DFT results

[PBE] ordered Ge0.25Si0.75 [#63]: length of lattice vector a = 7.843 Å, lattice parameter b = 11.07 Å, cell length c = 3.918 Å, calculated density = 3.062 g/cm³, mean NN distance = 2.390 Å, closest contact distance among atoms other than hydrogen = 2.380 Å
[PBEsol] ordered In0.75Ga0.25N [#156], C on the N site (site 2 of 4), 1 in 16: length of lattice vector a = 3.438 Å, cell length c = 11.29 Å, mean dopant-site bond length (CN = 4) = 2.145 Å, change in cell volume per atom = 0.396 %
[PBEsol] CoNiCu [#12]: length of lattice vector a = 12.85 Å, lattice parameter b = 2.450 Å, cell length c = 4.302 Å, calculated density = 9.386 g/cm³, mean NN distance = 2.405 Å, β (conventional cell) = 108.8 deg
[PBE] ordered Ge0.7Si0.3 [#8], Ga on the Ge site (site 4 of 7), 1 in 21: length of lattice vector a = 6.947 Å, lattice parameter b = 4.012 Å, cell length c = 16.53 Å, mean dopant-site bond length (CN = 4) = 2.449 Å, change in cell volume per atom = 0.085 %
[r2SCAN] ordered Sn0.25Si0.75 [#10], P on the Si site (next to 2 Si and 2 Sn), 16.7% P: length of lattice vector a = 5.486 Å, lattice parameter b = 4.051 Å, cell length c = 8.264 Å, mean dopant-site bond length (CN = 4) = 2.477 Å, change in cell volume per atom = -1.455 %
[PBE] ordered Sc0.75Al0.25N [#221]: length of lattice vector a = 4.430 Å
[LDA] IrPd3 [#164]: length of lattice vector a = 2.712 Å, cell length c = 8.881 Å, calculated density = 15.02 g/cm³, mean NN distance = 2.697 Å, minimum interatomic distance = 2.692 Å
[r2SCAN+rVV10] NiTeSe [#156], Co on the Ni site, 1 in 9: length of lattice vector a = 3.706 Å, cell length c = 5.068 Å, mean dopant-site bond length (CN = 6) = 2.447 Å, change in cell volume per atom = 0.069 %